Compound & Space group & Case & expt. & Method & Remark & Result \\
\hline
B2 RuTi (110) surface & - & 4.3 Å thick film & - & PBEsol & - & work function Φ 4.46 eV \\
ordered Ba$_{0.5}$Sr$_{0.25}$Ca$_{0.25}$TiO$_{3}$ & I4/mmm & - & - & HSE06 & doubtful: it includes the strain energy of another functional's geometry & mixing enthalpy with respect to P4/mmm BaSrTi$_{2}$O$_{6}$ and P4/mmm BaCaTi$_{2}$O$_{6}$ 1.034 meV per atom \\
LaYNb2O8 & P2 & - & - & PBE & - & electron effective mass m* 1.84 m0 \\
Mg2SnSiO6 & Cc & - & - & rigid-ion Morse (force field) & - & elastic-constant Debye temperature T$_{D}$ 556.6 K \\
ordered Ge$_{1.5}$Si$_{1.5}$C (11-20) surface & P3m1 & 6.7 Å thick film & - & PBE & doubtful: it includes the strain energy of another functional's geometry & surface energy σ 0.45 J/m^2 \\
rock-salt ZnO (001) surface & Fm-3m & 13.0 Å thick film & - & PBE+D3 & doubtful: it includes the strain energy of another functional's geometry & surface energy σ 1.03 J/m^2 \\
BiSb5Te9 & Cm & - & - & r2SCAN+D3(BJ) & - & electron effective mass m* 0.12 m0 \\
rutile-type ZrO$_{2}$ (001) surface & - & 8.1 Å thick film & ZrO2 (phase not stated): electron affinity 2.4 eV & PBE & - & E$_{vac}$ − E$_{CBM}$ 2.00 eV \\
orthorhombic Ti$_{3}$Sn (001) surface & - & 4.7 Å thick film & - & PET-MAD-S 1.6 (machine-learned potential) & - & surface energy σ 1.66 J/m^2 \\
MoSeTe & - & sheet & - & PBEsol & - & unit cell dimension a 3.380 Å; vertical distance between the top and bottom atoms 3.474 Å \\
LiCuBr$_{2}$ & Pmn2$_{1}$ & - & - & PBE & - & calculated band gap 1.51 eV \\
Sn5SiGe6 & P3m1 & - & - & GFN1-xTB (tight binding) & - & isotropic shear modulus μ (Hill approximation) 19.69 GPa; E$_{Hill}$ 53.35 GPa; c$_{11}$ 82.97 GPa; c$_{12}$ 48.91 GPa; c$_{13}$ 41.19 GPa; c$_{33}$ 128.6 GPa \\
anatase HfO$_{2}$ (100) surface & - & 6.0 Å thick film & bulk HfO2 (amorphous): band gap 5.7 eV (electron energy loss spectroscopy) & HSE06@PBE & - & calculated band gap 5.89 eV \\
InGaAlAsSb$_{2}$ & Cm & - & - & PBE & - & mixing enthalpy with respect to Cm Ga$_{2}$AlAsSb$_{2}$ and Cm In$_{2}$AlAsSb$_{2}$ -4.886 meV per atom \\
Nb$_{2}$W$_{2}$Al$_{11}$Zn & Cm & close dopant pair & - & r2SCAN & - & minimum distance between the two zinc atoms 2.765 Å \\
Al$_{3}$PAsSb (010) surface & Cm & 4.1 Å thick film & - & revPBE & - & calculated band gap 1.87 eV \\